Relaxed structures from a DFT study of V on Si's site at the Si core of the 90° Shockley partial in SiC (F-43m)

They can include metastable forms and reference structures, such as a clean host or a free molecule. Learned potentials proposed many of the starting structures, and made any amorphous part.

The defect in the dipole's cell (C288Si287V, charge -1, net moment 2 μB), relaxed in r2SCAN:
576
Lattice="15.0888 -15.1411 0.0158 16.9147 15.1411 -0.0209 0 0 12.3218" pbc="T T T"
Si 17.461 -12.289 0.012
C 12.055 -10.414 0.012
Si 13.838 -9.777 0.01
C 8.443 -7.878 0.019
C 13.825 -7.882 0.008
Si 15.609 -7.254 0.006
C 15.647 -5.364 0.006
C 20.927 -5.383 0.005
Si 22.699 -4.788 0.022
Si 6.601 -4.688 0.018
Si 12.09 -4.707 0.003
Si 17.433 -4.735 0.003
C 22.752 -2.901 0.024
C 27.84 -2.916 0.007
C 6.519 -2.801 0.012
C 17.542 -2.846 0.001
Si 2.856 -2.201 0.008
Si 14.038 -2.196 0
C 2.609 -0.311 0.031
C 14.308 -0.312 -0.001
Si 0.809 0.32 0.004
Si 6.056 0.351 0.021
C 16.285 2.212 -0.004
C 27.268 2.159 0.006
Si 18.083 2.843 -0.006
Si 29.045 2.832 -0.006
Si 12.83 2.901 -0.002
C 18.155 4.734 0
C 23.55 4.684 0.029
C 12.87 4.768 0.004
Si 25.353 5.338 0.006
Si 14.631 5.379 0.002
Si 19.951 5.356 0.005
C 9.339 7.243 -0.005
C 14.634 7.256 0.005
C 19.965 7.253 0.003
Si 11.102 7.852 0.018
Si 16.398 7.888 0
Si 21.756 7.891 0.009
C 11.078 9.715 0.046
C 16.356 9.774 -0.005
C 21.726 9.791 -0.001
Si 12.824 10.355 0.005
Si 18.12 10.408 -0.007
Si 14.465 12.908 -0.018
Si 10.929 0.504 0.133
Si 23.546 2.759 0.065
Si 24.521 -2.323 0.17
C 25.055 -0.499 0.606
Si 8.839 0.516 1.167
C 26.589 -0.493 1.316
C 9.459 -2.722 1.383
C 13.052 -12.935 1.547
C 14.739 -10.406 1.549
C 20.033 -10.373 1.53
Si 16.508 -9.773 1.547
C 11.131 -7.884 1.549
C 16.492 -7.886 1.546
C 21.775 -7.884 1.537
Si 18.262 -7.253 1.544
Si 23.545 -7.295 1.549
Si 12.929 -7.248 1.549
C 18.293 -5.371 1.543
C 12.968 -5.349 1.549
Si 20.067 -4.755 1.545
Si 14.771 -4.727 1.546
Si 9.37 -4.626 1.513
C 20.151 -2.87 1.54
C 3.779 -2.821 1.542
C 14.884 -2.835 1.548
Si 16.697 -2.204 1.539
Si 11.328 -2.14 1.522
C 22.173 -0.382 1.489
C 16.943 -0.318 1.525
Si 18.764 0.31 1.498
Si 30.172 0.312 1.512
C 3.262 2.224 1.533
C 13.659 2.227 1.539
C 18.964 2.199 1.528
C 8.458 2.334 1.453
Si 20.797 2.805 1.533
Si 4.988 2.893 1.517
Si 15.432 2.852 1.539
Si 10.21 2.953 1.522
C 15.498 4.739 1.542
C 20.847 4.709 1.543
C 26.245 4.669 1.54
C 10.223 4.803 1.536
Si 6.698 5.398 1.506
Si 11.992 5.384 1.544
Si 17.275 5.368 1.541
C 17.286 7.257 1.541
Si 13.746 7.874 1.547
Si 19.066 7.888 1.541
C 13.709 9.751 1.548
C 19.026 9.781 1.536
Si 15.457 10.395 1.536
Si 20.806 10.425 1.538
C 15.362 12.28 1.524
Si 17.101 12.929 1.523
C 16.883 14.821 1.519
Si 14.815 -12.296 1.551
Si 11.132 -9.798 1.553
Si 7.545 -7.218 1.562
C 23.541 -5.446 1.558
C 7.545 -5.289 1.554
Si 25.289 -4.838 1.625
Si 21.924 -2.273 1.554
Si 26.962 -2.329 1.555
Si 5.567 -2.173 1.58
C 5.327 -0.271 1.611
C 11.783 -0.285 1.58
Si 3.481 0.335 1.564
Si 13.515 0.333 1.554
Si 26.27 2.732 1.553
Si 22.655 5.333 1.568
C 11.988 7.247 1.555
C 22.666 7.252 1.551
C 25.261 -2.995 1.715
C 24.385 2.109 1.657
Si 23.921 0.234 1.869
C 9.184 -0.177 2.876
V 8.496 -2.084 3.037
C 29.275 -0.335 3.011
Si 21.342 0.269 3.019
Si 27.401 0.267 2.964
Si 7.586 2.939 3.01
C 7.581 4.799 3.04
C 15.715 -12.928 3.089
Si 17.467 -12.291 3.092
C 12.051 -10.421 3.089
C 17.396 -10.405 3.086
Si 13.835 -9.78 3.088
Si 19.152 -9.766 3.08
C 8.442 -7.879 3.098
C 13.824 -7.886 3.087
C 19.133 -7.891 3.082
Si 15.608 -7.256 3.085
Si 20.895 -7.277 3.079
Si 10.236 -7.219 3.085
C 15.647 -5.366 3.084
C 20.904 -5.418 3.084
C 10.259 -5.296 3.074
Si 22.668 -4.847 3.092
Si 12.077 -4.693 3.087
Si 17.431 -4.736 3.083
Si 6.611 -4.64 3.099
C 22.676 -3.02 3.089
C 27.844 -2.903 3.102
C 6.459 -2.751 3.106
C 12.168 -2.797 3.095
C 17.538 -2.848 3.08
Si 2.85 -2.206 3.091
Si 14.021 -2.189 3.089
Si 19.326 -2.224 3.077
C 2.617 -0.311 3.088
C 14.307 -0.305 3.11
C 19.55 -0.336 3.056
Si 0.821 0.32 3.071
Si 16.109 0.323 3.085
Si 10.905 0.382 3.084
C 16.291 2.212 3.077
C 21.661 2.157 3.096
C 27.243 2.165 3.065
C 5.831 2.335 3.066
C 11.045 2.27 3.058
Si 18.089 2.839 3.073
Si 29.033 2.821 3.061
Si 12.805 2.869 3.075
C 12.856 4.748 3.083
C 18.158 4.731 3.078
C 23.547 4.683 3.129
Si 25.353 5.336 3.088
Si 9.343 5.398 3.072
Si 14.623 5.368 3.082
Si 19.954 5.354 3.083
C 14.628 7.248 3.085
C 9.337 7.253 3.081
C 19.966 7.253 3.081
Si 11.105 7.847 3.101
Si 16.393 7.883 3.081
Si 21.759 7.896 3.087
C 11.088 9.7 3.129
C 16.352 9.769 3.077
C 21.731 9.798 3.078
Si 12.823 10.358 3.094
Si 18.115 10.404 3.075
C 18.008 12.293 3.066
Si 14.46 12.917 3.056
Si 6.03 0.472 3.211
Si 23.534 2.761 3.186
Si 24.356 -2.348 3.267
C 23.845 -0.513 3.731
Si 8.144 0.496 4.227
C 22.306 -0.502 4.404
C 26.732 -0.38 4.548
C 8.442 2.323 4.549
C 13.038 -12.938 4.623
Si 14.809 -12.301 4.628
C 14.735 -10.41 4.629
C 20.032 -10.37 4.628
Si 11.15 -9.777 4.63
Si 16.505 -9.776 4.627
C 11.141 -7.872 4.624
C 16.489 -7.889 4.626
C 21.778 -7.883 4.62
Si 18.259 -7.258 4.622
Si 23.546 -7.285 4.637
Si 7.543 -7.223 4.639
Si 12.934 -7.244 4.625
C 18.288 -5.378 4.623
C 23.543 -5.429 4.644
C 7.543 -5.3 4.634
C 12.973 -5.349 4.622
Si 20.06 -4.769 4.622
Si 14.774 -4.727 4.624
Si 9.37 -4.647 4.633
C 20.137 -2.894 4.62
C 3.759 -2.841 4.643
C 14.89 -2.839 4.623
Si 21.906 -2.329 4.611
Si 26.957 -2.272 4.632
Si 5.529 -2.176 4.625
Si 16.699 -2.205 4.62
C 16.945 -0.319 4.621
Si 3.422 0.328 4.644
Si 13.444 0.34 4.648
Si 18.745 0.314 4.603
Si 30.151 0.309 4.571
C 3.256 2.225 4.621
C 13.646 2.226 4.621
C 18.952 2.204 4.617
Si 15.427 2.847 4.617
Si 20.777 2.819 4.621
Si 26.34 2.811 4.638
Si 4.985 2.898 4.615
Si 10.2 2.903 4.593
C 15.495 4.735 4.621
C 20.84 4.718 4.628
C 26.28 4.714 4.623
C 10.217 4.771 4.608
Si 6.7 5.395 4.591
Si 11.985 5.372 4.625
Si 17.274 5.363 4.619
C 11.985 7.238 4.638
C 17.284 7.253 4.621
C 22.662 7.257 4.632
Si 13.745 7.868 4.627
Si 19.064 7.882 4.621
C 13.711 9.742 4.628
C 19.021 9.773 4.616
Si 15.457 10.396 4.617
Si 20.799 10.415 4.616
C 15.361 12.286 4.603
Si 17.101 12.93 4.604
C 16.884 14.823 4.585
Si 25.298 -4.827 4.684
C 25.276 -2.974 4.74
C 9.452 -2.759 4.701
Si 11.287 -2.153 4.656
C 5.163 -0.295 4.678
C 11.597 -0.261 4.693
C 24.558 2.143 4.741
Si 22.648 5.343 4.65
Si 24.988 0.261 4.954
C 7.834 -0.287 5.955
Si 21.515 0.26 6.049
Si 8.327 -2.148 6.095
C 19.638 -0.339 6.102
C 29.358 -0.339 6.127
Si 27.566 0.265 6.082
C 5.877 2.25 6.142
C 21.692 2.157 6.138
Si 7.591 2.929 6.097
C 7.579 4.789 6.127
Si 9.344 5.385 6.146
Si 14.465 12.908 6.145
C 15.709 -12.928 6.17
Si 17.461 -12.289 6.171
C 12.055 -10.414 6.172
C 17.396 -10.4 6.167
Si 13.837 -9.777 6.17
Si 19.15 -9.748 6.16
C 8.443 -7.881 6.179
C 13.824 -7.883 6.168
C 19.138 -7.873 6.162
Si 15.608 -7.254 6.166
Si 20.906 -7.258 6.16
Si 10.243 -7.24 6.169
C 15.647 -5.364 6.166
C 20.927 -5.383 6.166
C 10.276 -5.341 6.16
Si 22.699 -4.788 6.183
Si 6.599 -4.692 6.171
Si 12.09 -4.711 6.164
Si 17.433 -4.735 6.163
C 22.752 -2.901 6.184
C 27.84 -2.917 6.169
C 6.515 -2.805 6.169
C 12.212 -2.82 6.166
C 17.542 -2.846 6.161
Si 2.855 -2.201 6.179
Si 14.038 -2.198 6.166
Si 19.338 -2.222 6.152
C 2.611 -0.31 6.193
C 14.304 -0.313 6.165
Si 0.81 0.32 6.165
Si 6.059 0.349 6.168
Si 16.098 0.322 6.153
C 16.284 2.212 6.159
C 27.268 2.159 6.167
C 11.076 2.349 6.152
Si 18.083 2.842 6.155
Si 23.545 2.759 6.227
Si 29.044 2.832 6.155
Si 12.827 2.898 6.159
C 18.155 4.733 6.162
C 23.55 4.683 6.191
C 12.868 4.766 6.166
Si 25.352 5.336 6.167
Si 14.629 5.377 6.163
Si 19.951 5.355 6.166
C 9.338 7.242 6.158
C 14.633 7.255 6.167
C 19.964 7.252 6.164
Si 11.102 7.851 6.18
Si 16.397 7.887 6.161
Si 21.755 7.89 6.168
C 11.078 9.715 6.208
C 16.355 9.773 6.159
C 21.725 9.788 6.159
Si 12.823 10.355 6.167
Si 18.119 10.408 6.156
C 18.012 12.296 6.153
Si 24.521 -2.323 6.331
Si 10.922 0.501 6.292
C 25.055 -0.499 6.766
Si 8.818 0.501 7.322
C 26.589 -0.493 7.477
C 9.412 -2.735 7.627
C 8.452 2.318 7.623
C 13.052 -12.935 7.708
Si 14.816 -12.296 7.711
C 14.739 -10.407 7.71
C 20.032 -10.371 7.69
Si 11.133 -9.803 7.715
Si 16.508 -9.773 7.707
C 11.133 -7.891 7.712
C 16.492 -7.886 7.706
C 21.775 -7.883 7.698
Si 12.931 -7.252 7.71
Si 18.262 -7.254 7.704
Si 23.545 -7.295 7.71
Si 7.546 -7.226 7.721
C 12.97 -5.353 7.71
C 18.294 -5.371 7.703
C 23.54 -5.446 7.719
C 7.549 -5.297 7.711
Si 20.067 -4.755 7.705
Si 9.371 -4.66 7.672
Si 14.774 -4.729 7.708
C 20.152 -2.87 7.7
C 3.816 -2.814 7.719
C 14.888 -2.837 7.71
Si 21.925 -2.272 7.714
Si 26.962 -2.329 7.716
Si 11.341 -2.154 7.687
Si 16.7 -2.206 7.701
Si 5.609 -2.148 7.728
C 22.174 -0.382 7.65
C 11.761 -0.298 7.749
C 16.944 -0.318 7.687
Si 3.483 0.339 7.723
Si 13.504 0.327 7.718
Si 18.765 0.31 7.659
Si 30.172 0.312 7.673
C 3.262 2.226 7.693
C 13.651 2.221 7.701
C 18.965 2.199 7.689
Si 26.27 2.731 7.714
Si 15.427 2.849 7.701
Si 20.797 2.806 7.695
Si 4.986 2.897 7.674
Si 10.202 2.945 7.683
C 15.496 4.737 7.703
C 20.848 4.71 7.704
C 26.245 4.668 7.701
C 10.22 4.796 7.698
Si 22.655 5.332 7.729
Si 6.698 5.399 7.666
Si 11.988 5.38 7.704
Si 17.275 5.368 7.702
C 11.987 7.244 7.717
C 17.288 7.259 7.702
C 22.667 7.253 7.712
Si 13.745 7.872 7.708
Si 19.07 7.892 7.702
C 13.709 9.749 7.71
C 19.035 9.787 7.698
Si 15.457 10.395 7.699
Si 20.818 10.432 7.697
C 15.361 12.28 7.688
Si 17.1 12.929 7.688
C 16.883 14.821 7.68
Si 25.289 -4.838 7.786
C 5.337 -0.259 7.771
C 24.385 2.108 7.818
C 25.26 -2.995 7.875
Si 23.921 0.234 8.03
C 9.095 -0.274 9.054
Si 27.401 0.266 9.125
C 15.715 -12.927 9.25
C 17.396 -10.404 9.247
Si 13.836 -9.782 9.249
Si 19.151 -9.765 9.241
C 13.825 -7.888 9.248
C 19.132 -7.891 9.243
Si 15.609 -7.257 9.246
Si 20.895 -7.276 9.24
Si 10.239 -7.229 9.247
C 15.649 -5.368 9.246
C 20.903 -5.417 9.245
C 10.26 -5.305 9.236
Si 12.083 -4.703 9.249
Si 17.433 -4.737 9.244
C 17.541 -2.849 9.241
Si 19.328 -2.225 9.238
Si 8.604 -2.105 9.185
C 2.622 -0.308 9.248
C 19.552 -0.336 9.217
C 29.275 -0.335 9.172
Si 0.822 0.321 9.231
Si 10.868 0.346 9.25
Si 16.109 0.323 9.245
Si 21.343 0.269 9.179
C 11.018 2.239 9.219
C 16.29 2.212 9.238
C 27.244 2.164 9.226
C 5.824 2.349 9.227
Si 18.089 2.841 9.234
Si 29.034 2.82 9.222
Si 7.581 2.943 9.172
Si 12.791 2.854 9.236
C 12.847 4.736 9.244
C 18.161 4.735 9.239
C 7.58 4.801 9.201
Si 25.354 5.332 9.249
Si 9.342 5.398 9.233
Si 14.618 5.362 9.243
Si 19.958 5.36 9.244
C 14.627 7.245 9.246
C 9.337 7.252 9.242
C 19.976 7.265 9.242
Si 16.394 7.882 9.242
Si 21.772 7.908 9.247
C 16.355 9.77 9.238
C 21.759 9.83 9.238
Si 18.121 10.407 9.236
C 18.019 12.296 9.227
Si 14.458 12.917 9.217
Si 17.467 -12.29 9.253
C 12.052 -10.424 9.251
C 8.443 -7.882 9.259
Si 22.668 -4.846 9.252
Si 6.653 -4.634 9.257
C 22.676 -3.02 9.25
C 27.842 -2.903 9.263
C 12.171 -2.805 9.257
C 6.642 -2.669 9.255
Si 2.864 -2.2 9.251
Si 14.028 -2.192 9.251
C 14.304 -0.307 9.27
C 21.661 2.157 9.257
Si 23.535 2.76 9.347
C 23.547 4.683 9.291
Si 11.105 7.846 9.262
C 11.087 9.699 9.29
Si 12.822 10.358 9.255
Si 24.356 -2.348 9.428
Si 6.017 0.496 9.375
C 23.845 -0.513 9.892
Si 8.109 0.509 10.415
C 22.306 -0.502 10.565
C 26.732 -0.379 10.709
Si 30.151 0.31 10.732
C 8.441 2.323 10.706
C 16.884 14.824 10.744
C 13.038 -12.939 10.784
Si 14.81 -12.301 10.789
C 14.735 -10.41 10.79
C 20.03 -10.367 10.79
Si 11.151 -9.779 10.792
Si 16.505 -9.776 10.788
C 11.142 -7.874 10.786
C 16.49 -7.889 10.787
C 21.777 -7.88 10.78
Si 18.26 -7.258 10.784
Si 23.545 -7.284 10.797
Si 7.545 -7.226 10.801
Si 12.936 -7.246 10.787
C 12.975 -5.351 10.784
C 18.289 -5.378 10.785
C 23.542 -5.429 10.805
C 7.548 -5.299 10.797
Si 20.061 -4.768 10.784
Si 25.298 -4.827 10.844
Si 9.367 -4.658 10.788
Si 14.777 -4.729 10.785
C 20.137 -2.894 10.782
C 3.8 -2.832 10.786
C 14.894 -2.841 10.783
C 9.403 -2.733 10.77
Si 21.907 -2.329 10.772
Si 26.956 -2.272 10.793
Si 11.299 -2.154 10.814
Si 16.702 -2.205 10.781
Si 5.575 -2.148 10.795
C 5.163 -0.284 10.843
C 11.586 -0.267 10.85
C 16.947 -0.319 10.78
Si 3.42 0.331 10.808
Si 13.442 0.339 10.806
Si 18.746 0.314 10.763
C 3.255 2.227 10.783
C 13.642 2.223 10.78
C 18.953 2.205 10.777
Si 15.426 2.846 10.777
Si 20.778 2.821 10.782
Si 26.34 2.81 10.799
Si 4.982 2.904 10.781
Si 10.197 2.901 10.758
C 15.495 4.735 10.781
C 20.841 4.721 10.788
C 26.28 4.713 10.784
C 10.216 4.769 10.768
Si 22.649 5.345 10.811
Si 6.699 5.399 10.752
Si 11.983 5.37 10.786
Si 17.275 5.365 10.78
C 11.985 7.237 10.798
C 17.288 7.256 10.781
C 22.664 7.261 10.793
Si 13.745 7.867 10.788
Si 19.069 7.887 10.782
C 13.711 9.742 10.788
C 19.032 9.78 10.776
Si 15.457 10.396 10.776
Si 20.813 10.423 10.778
C 15.36 12.286 10.762
Si 17.101 12.931 10.761
C 25.275 -2.974 10.901
C 24.558 2.143 10.902
Si 24.988 0.261 11.115
C 7.833 -0.277 12.126
Si 21.515 0.26 12.21
Si 27.566 0.265 12.243
C 15.708 -12.928 12.332
C 17.396 -10.4 12.329
Si 19.15 -9.748 12.324
C 19.138 -7.873 12.324
Si 20.906 -7.257 12.322
Si 10.242 -7.234 12.327
C 10.273 -5.33 12.314
C 12.211 -2.817 12.319
Si 19.338 -2.222 12.314
Si 8.332 -2.135 12.26
C 19.638 -0.339 12.263
C 29.358 -0.339 12.287
Si 16.1 0.323 12.311
C 21.693 2.158 12.299
C 5.878 2.252 12.305
C 11.08 2.353 12.31
Si 7.591 2.936 12.259
C 7.578 4.794 12.284
Si 9.344 5.387 12.307
C 18.012 12.297 12.302
